Computed values

Calculations on MgAg₂SnTe₃Se [Amm2, orthorhombic] (Cm order with 42% unlike pairs) with PET-OMat-S (machine-learned potential) yield an average volume per atom of 32.8 Å^3/atom.

Calculations on In4SeS [R-3m] (at 4 GPa) with r2SCAN+SOC yield an electronic DOS in a window of about ±0.4 eV centered on the Fermi energy of 0.330 states/eV per atom.

Calculations on ThCr2Si2-type SmCo₂P₂ (-0.8% uniaxial strain along [001]) with DFT (PBEsol) yield an average volume per atom of 13.9 Å^3/atom.

Calculations on the gold cadmium telluride Au₂CdTe₂ [P2₁/m, monoclinic] with PET-OMat-S (machine-learned potential) (remark: without LO-TO splitting) yield a highest optical phonon frequency at Γ of 130 cm⁻¹.

Calculations on Cu₂SiSe₃ [P2₁/c, monoclinic] (+1.5% biaxial strain in the (001) plane) with r2SCAN meta-GGA (remark: doubtful: the k-points may have missed a band edge, or a crossing of bands) yield a CBM effective mass of 0.17 m0.

With r2SCAN meta-GGA, we obtain for the silver aluminum zirconium oxide AgAlZr₂O₆ [Pmm2, orthorhombic] a theoretical electronic band gap of 2.10 eV.

Calculations on CdZn2Bi2 [P-3m1] with DFT (PBEsol) yield a theoretical electronic band gap of 0.00 eV.

Calculations on the tantalum niobium titanium carbide TaNb₄TiC₃ [Cm, monoclinic] with SevenNet-0 (machine-learned potential) yield an average volume per atom of 14.1 Å^3/atom.